[WC] ordered Al0.5In0.5 [Pmmn] (remark: doubtful: it includes the strain energy of another functional's geometry): energy relative to the ordered Pmma structure = -23.73 meV/atom